Calculated properties

We ran HSE06 on r2SCAN+rVV10 geometries on antipolar orthorhombic (Pbca) Hf0.5Zr0.5O2 with uncompensated vacancies on 1.56% of the O sites (stress-free, one quasi-random Hf16Zr16O63 cell) (remark: not checked against measurements) and found that its calculated energy gap (counting any defect levels) is 2.43 eV. We ran PBEsol ΔSCF on r2SCAN+rVV10 geometries on a surface N atom (bonded to 2 H and Si, and to Hf of the adsorbate; donating an H bond to N; level with the adsorbate-free surface's top heavy atom) beside intact adsorbed Hf(OEt)4 on β-Si3N4(0001) with 6.0 NH2 and 6.0 NH per nm² (coverage 0.67 per nm²) (remark: its lab check passed, but had no case like this) and found that its N 1s core ionization energy (relative to the vacuum level of the surface with no adsorbate, calibrated using one experimental peak) is 402.38 eV and its E_B(N 1s) − E_B(substrate N 1s) is 1.83 eV. We ran PBE0-D3(BJ)/SMD//B3LYP-D4 on Ge-N cleavage by aqueous OH⁻ etchant on surface-oxidized Ge nitride (surface cluster model Ge(OH)3-NH2) (associative pathway, 3 additional explicit waters, etchant concentration 1 mol/L) (remark: this method missed its lab check) and found that its Δ‡G at 25 °C (greatest increase from the reactants or any preceding local minimum) is 30.8 kJ/mol and its log10 of the pseudo-first-order Eyring rate constant per bond in s⁻¹ at 25 °C and 1 mol/L etchant is 7.4. We ran r2SCAN+rVV10//rev-vdW-DF2 on SiN(ads) → N(ads) + Si(ads) on PtSi(011) (Si termination, cell axes b < a < c) (remark: the same calculation in rev-vdW-DF2 missed its lab check; the surface itself rearranges) and found that its activation energy from the adsorbed reactant is 1.51 eV. When the reaction O-H* + hexyne → O-(hexyne·H)* (hexyne = 3-hexyne) on a-HfO2 (6.7 OH/nm²) (1.19 nm² supercell) is calculated with HSE06-D3(BJ)//r2SCAN+rVV10 (remark: not checked against measurements; one patch of a glass that a learned potential made), the E(adsorbed products) − E(separated reactants) is -2.05 eV. We ran r2SCAN + SOC + Boltzmann transport with a constant relaxation time on monoclinic Zr2Ni7 [C2/m, No. 12] (r2SCAN cell and atomic positions, with b > c > a) (remark: the same calculation in r2SCAN missed its lab check on Hall coefficients for a constant mean free path) and found that its direction-averaged initial slope dρ_H/dB of the ordinary Hall resistivity at 295 K (negative if electron-like) is 2.38 ×10⁻¹⁰ m³/C. When a free-standing wire, 0.94 nm across and running along [111], of cubic molybdenum [Im-3m, No. 229] (12-atom repeat unit, axial transport at 300 K) is calculated with RPBE on rescaled r2SCAN geometries (remark: not checked against measurements; functionals differ widely on its moments; the k-mesh may miscount a channel), the ballistic conductance G_b is 10.2 G₀, the ballistic conductance per unit cross-sectional area is 1.13 ×10¹⁵ S/m², the Sharvin conductance per unit area relative to the bulk value is 0.923 and the conductivity relative to bulk at the same constant relaxation time is 0.546. When substoichiometric antipolar Pbca HfO2 missing 4.69% of its oxygen atoms, with the vacancies uncompensated (σ = 0, Hf32O61 supercell) is calculated with LDA (remark: not checked against measurements), the shortest pseudocubic lattice parameter is 4.943 Å, the pseudocubic lattice parameter b_pc, with a_pc ≤ b_pc ≤ c_pc is 4.967 Å and the maximum pseudocubic lattice parameter is 5.181 Å.